Simulation summary

fergusonite LaNbO4 (space group C2/c), Hf substituting for Nb, 1 in 4
functional: PBEsol
substitution energy E_sub: 0.81 eV

Gd4RhIn (space group F-43m), gallium-for-indium substitution (Ga_In), on 1 of 4 sublattice sites
functional: MACE-MPA-0 (machine-learned potential)
substitution energy E_sub: 0.02 eV

cubic perovskite SrFeO3 (space group Pm-3m), P substituting for O, 1 in 24
functional: BLYP
remark: doubtful: it includes the strain energy of another functional's geometry
substitution energy E_sub: 2.03 eV

Ag2CdSnS4 (space group I-42m), arsenic-for-sulfur substitution (As_S), on 1 of 16 sublattice sites
functional: PBEsol+D3
remark: doubtful: it includes the strain energy of another functional's geometry
substitution energy E_sub: 1.55 eV